DFT results

Formula  Space group  Method  States at the Fermi level [per eV per atom]
Ca2Ir2Al3  C2/m  r2SCAN  0.46
hafnium aluminum silicide HfAlSi  Cmcm, No. 63  r2SCAN  0.40
Ti-Co-Ni compound Ti4Co5Ni  P4/mmm, No. 123  r2SCAN  0.51
Sc-Ru-Pd-Sn compound Sc4RuPd2Sn  R-3m, No. 166  r2SCAN  0.28